Computed values

1. monoclinic hafnium(IV) oxide in P2_1/c, copper–yttrium complex (Cu(i)–Y(Hf)), charge 0, atom: Cu with 5 O at 1.96 to 2.45 Å and 3 Hf at 2.49 to 2.77 Å, part of the defect: HSE06 ΔSCF on r²SCAN geometries (remark: such values missed their lab check, which had only other elements) core-level Cu 2p binding-energy shift (relative to Cu on Hf's site at charge -3) 2.89 eV